Task: estimate the r2SCAN+U result for TlCrO4Cl (space group P4/n, no. 85).
Answer: density 4.75 g/cm³ and energy above competing phases 37 meV/atom

Task: estimate the r2SCAN result for LiSr2AlAs2Se (space group P2/m).
Answer: density 4.14 g/cm³, energy above competing phases 6 meV/atom and cohesive energy 3.86 eV/atom

Task: estimate the r2SCAN result for TcBe3 (space group P63/mmc).
Answer: density 5.44 g/cm³, energy above competing phases 127 meV/atom, cohesive energy 4.62 eV/atom and states at Fermi level 0.38 per eV per atom

Task: estimate the r2SCAN+rVV10 result for CsScTe2 (space group P63/mmc, no. 194).
Answer: density 5.09 g/cm³, energy above competing phases -37 meV/atom and cohesive energy 3.99 eV/atom

Q: What does r2SCANh give for GdCr7N16 (space group P-6m2, no. 187)?
A: The density is 5.53 g/cm³.

Task: estimate the r2SCAN result for TaW2Mo2 (space group R-3m, no. 166).
Answer: density 15.25 g/cm³, energy above competing phases 9 meV/atom, cohesive energy 7.14 eV/atom and states at Fermi level 0.40 per eV per atom

Q: What does r2SCAN give for Pd2P (space group Pa-3, no. 205)?
A: The density is 8.54 g/cm³, the energy above competing phases is 196 meV/atom, the cohesive energy is 4.17 eV/atom and the states at Fermi level is 0.57 per eV per atom.

Task: estimate the r2SCAN result for La3AsN (space group Cmcm).
Answer: density 6.68 g/cm³, energy above competing phases 50 meV/atom, cohesive energy 5.20 eV/atom and states at Fermi level 0.49 per eV per atom

Task: estimate the r2SCAN+rVV10 result for CaY2ZrS6 (space group C2/m).
Answer: density 3.30 g/cm³, energy above competing phases 46 meV/atom and cohesive energy 5.76 eV/atom

Task: estimate the r2SCAN+rVV10 result for OsPt3Sb3As3Te2 (space group P21, no. 4).
Answer: density 10.79 g/cm³, energy above competing phases 49 meV/atom and cohesive energy 4.52 eV/atom

Q: What does r2SCAN give for BiAlCl4 (space group R3, no. 146)?
A: The density is 2.62 g/cm³, the energy above competing phases is 35 meV/atom and the cohesive energy is 3.26 eV/atom.

Q: What does r2SCAN give for MgSb2O6 (space group P-31m)?
A: The density is 5.75 g/cm³, the energy above competing phases is 72 meV/atom and the cohesive energy is 4.53 eV/atom.
In experiments on MgSb2O6 (bystromite, P42/mnm), the density is 5.7 g/cm³.

Q: What does LDA give for L12 Pt3Sn (space group Pm-3m)?
A: The density is 18.55 g/cm³, the energy above competing phases is -67 meV/atom and the states at Fermi level is 0.31 per eV per atom.

Q: What does r2SCAN+rVV10 give for Be3Si3B2As8 (space group P-4, no. 81)?
A: The density is 4.36 g/cm³, the energy above competing phases is 71 meV/atom and the cohesive energy is 4.13 eV/atom.

Task: estimate the r2SCAN+rVV10 result for PrC12Br2 (space group C2/m, no. 12).
Answer: density 3.47 g/cm³, energy above competing phases 50 meV/atom and states at Fermi level 0.15 per eV per atom

Q: What does r2SCAN give for Cu6GaGe (space group R-3m, no. 166)?
A: The density is 8.84 g/cm³, the energy above competing phases is 43 meV/atom, the cohesive energy is 3.77 eV/atom and the states at Fermi level is 0.24 per eV per atom.

Q: What does r2SCAN give for Lu4Te5 (space group I4/m, no. 87)?
A: The density is 8.25 g/cm³, the energy above competing phases is 17 meV/atom, the cohesive energy is 4.63 eV/atom and the states at Fermi level is 0.35 per eV per atom.

Q: What does r2SCAN give for Zn17Zr17TaN36 (space group Cm, no. 8)?
A: The density is 6.32 g/cm³, the energy above competing phases is 42 meV/atom, the cohesive energy is 5.34 eV/atom and the states at Fermi level is 0.15 per eV per atom.

Task: estimate the r2SCAN+rVV10 result for Y6Mg3O2N2Se6F2 (space group P-1).
Answer: density 4.99 g/cm³, energy above competing phases 98 meV/atom and cohesive energy 5.56 eV/atom

Task: estimate the r2SCAN result for PbSb2O6-type CaSb2O6 (space group P-31m).
Answer: density 5.24 g/cm³, energy above competing phases -78 meV/atom and cohesive energy 4.76 eV/atom

Q: What does r2SCAN+rVV10 give for δ-TaN (space group Fm-3m)?
A: The density is 15.34 g/cm³, the cohesive energy is 7.62 eV/atom and the states at Fermi level is 0.361 per eV per atom.
When it is measured, the density is 15.6 g/cm³ (δ, fcc). When TaN (hexagonal, P-62m) is measured, the cohesive energy is 7.8 eV per atom (atomization enthalpy at 298 K, thermochemical cycle).

Task: estimate the r2SCAN result for WRe2Ga3Si3 (space group Pmmn, no. 59).
Answer: density 11.33 g/cm³, energy above competing phases 51 meV/atom, cohesive energy 5.30 eV/atom and states at Fermi level 0.25 per eV per atom

Task: estimate the r2SCAN result for CsEuF4 (space group Pnma, no. 62).
Answer: density 5.95 g/cm³, energy above competing phases 10 meV/atom and cohesive energy 4.71 eV/atom

Task: estimate the r2SCAN+rVV10 result for Ag12Cd5Sn5TcSiTe12Se12 (space group C2, no. 5).
Answer: density 5.87 g/cm³, energy above competing phases 114 meV/atom, cohesive energy 3.07 eV/atom and states at Fermi level 0.01 per eV per atom

Task: estimate the r2SCAN result for CsBiWO6 (space group Pnma, no. 62).
Answer: density 6.97 g/cm³, energy above competing phases 39 meV/atom and cohesive energy 4.92 eV/atom

Task: estimate the r2SCAN result for ZnSc5GaAl4O16 (space group P2/m).
Answer: density 4.21 g/cm³, energy above competing phases 34 meV/atom and cohesive energy 6.43 eV/atom

Q: What does r2SCAN give for TiTa2Sb (space group P4/nmm, no. 129)?
A: The density is 10.83 g/cm³, the energy above competing phases is 157 meV/atom, the cohesive energy is 5.94 eV/atom and the states at Fermi level is 0.91 per eV per atom.

Q: What does r2SCAN give for CrFe3Co4 (space group R-3m, no. 166)?
A: The density is 8.22 g/cm³, the energy above competing phases is 65 meV/atom, the cohesive energy is 4.65 eV/atom and the states at Fermi level is 0.23 per eV per atom.

Task: estimate the r2SCAN result for Ca43Sc6Al17 (space group P1).
Answer: density 1.98 g/cm³, energy above competing phases 62 meV/atom, cohesive energy 2.79 eV/atom and states at Fermi level 0.38 per eV per atom

Task: estimate the r2SCAN result for Ti7Tl2Ga2B8 (space group Pm, no. 6) (no spin).
Answer: density 6.86 g/cm³, cohesive energy 5.61 eV/atom and states at Fermi level 0.287 per eV per atom

Q: What does r2SCAN give for InTi4N3 (space group P63/mmc, no. 194)?
A: The density is 6.12 g/cm³, the energy above competing phases is -14 meV/atom, the cohesive energy is 6.03 eV/atom and the states at Fermi level is 0.23 per eV per atom.

Q: What does r2SCAN give for Ca2Pt3O8 (space group R-3m, no. 166)?
A: The density is 7.67 g/cm³, the energy above competing phases is -19 meV/atom and the cohesive energy is 4.92 eV/atom.